First-principles data

Nb8Ir in Fmmm / r2SCAN+SOC (remark: doubtful: it includes the strain energy of another functional's geometry) / formation energy per atom: -0.21 eV per atom
CsHO(100) in Pnma, 8.8 Å film / r2SCAN+rVV10 / electron affinity: 0.50 eV
Zr2Ta2WC5 in C2/m / PET-MAD-S 1.6 (machine-learned potential) / atomic volume: 11.6 Å³/atom
Cu3AsTe4 in I-42m, substitutional Bi on the As site, 1 in 4 / DFT-PBEsol / substitution energy E_sub: -0.10 eV
HgZnS2 in Pna21, Cl substituting for S (site 1 of 2), 1 in 16 / optB88-vdW (remark: doubtful: it includes the strain energy of another functional's geometry) / substitution energy E_sub: 0.30 eV
ordered In0.8Al0.2P(100) in I-4m2, 6.1 Å film / DFT (r2SCAN) / valence band maximum below the vacuum level: 5.45 eV
UPb2TeO8(001) in P2_1/c, 4.0 Å film / DFT (r2SCAN) / specific surface energy: 0.68 J/m^2
cubic zirconium vanadate in Pa-3, substitutional W on the Zr site, 1 in 4 / PBEsol+U (remark: doubtful) / total magnetization of the cell: 0.500 Bohr magnetons / maximum site-projected spin moment: 0.136 Bohr magnetons
NiPtAl4 in P4/mmm / N12-SX / electronic DOS in a window of about ±0.4 eV centered on the Fermi energy: 0.340 states/eV per atom
Y6RhTe2 in P31m, neutral Rh interstitial, 27-atom cell, from the pure elements / DFT-PBEsol / formation enthalpy: 0.34 eV
InGa6P3As4 in R3m, Ge substituting for Ga (site 1 of 6), 1 in 18 / r2SCAN+rVV10 (remark: doubtful: it includes the strain energy of another functional's geometry) / substitution energy E_sub: 1.74 eV
Pt4NiCu5, thin (100)-oriented layer, about 13 Å thick (on the ordered crystal's own axes), with Ru for the outermost Cu / DFT (r2SCAN) / electronic DOS in a window of about ±0.2 eV centered on the Fermi energy: 0.698 states/eV per atom / spin polarization near the Fermi level: -23.42 % / maximum site-projected spin moment: 2.163 Bohr magnetons
NbW4S10 in Cm / rev-vdW-DF2 (remark: doubtful: it includes the strain energy of another functional's geometry) / formation energy per atom: -1.06 eV per atom
Hf2WSi2(101) in P4/mbm, 13.0 Å film / HISS / work function Φ: 3.82 eV
MgZr3 in P4/mmm, neutral Mg-on-Zr antisite (next to 12 Zr), 36-atom cell, Mg-rich / PET-MAD-S 1.6 (machine-learned potential) / formation enthalpy: 0.35 eV
ZrPd6Ga in P4/mmm, neutral Pd-on-Ga antisite, 32-atom cell, from the pure elements / r2SCAN+D3(BJ)-ATM / formation enthalpy: 2.16 eV
BaInAs in Pnma, (100) surface, 7.8 Å film / DFT (LDA) / work function Φ: 3.57 eV
Ag2Cd4InGaSe8 in Amm2 / DFT (r2SCAN) / direction-averaged hole mass mh (harmonic mean): 0.249 m_e / E_mix (ref. AgCd2GaSe4 and AgCd2InSe4, both I-42m): 2.941 meV/atom
Zn2Si2PSbAs2 in C2 / PBEsol+D3(BJ) / calculated energy band gap: 0.78 eV
YCrPt6 in P4/mmm, Pd substituting for Pt (next to 8 Pt and 4 Y), 1 in 24 / DFT (r2SCAN) / a-axis lattice constant: 3.992 angstrom / unit-cell parameter c: 8.054 angstrom / average distance from the dopant site to its 12 nearest neighbors: 2.890 angstrom / atomic volume change ΔΩ/Ω0: -0.038 %
cadmium bromide (CdBr2), substitutional Zn on the Cd site in a sheet, 1 in 12 / HSE12s / electron affinity: 3.57 eV
IrCoGeO6 in P-31m / DFT (r2SCAN) / calculated energy band gap: 0.00 eV
KAuC2(110) in P4/mmm, 6.0 Å film / DFT-PBEsol / electron affinity: 2.75 eV
Mg5ZnIn2 in C2/m, Pb substituting for In, 1 in 8 / hybrid DFT (HSE06) / electronic DOS in a window of about ±0.4 eV centered on the Fermi energy: 0.333 states/eV per atom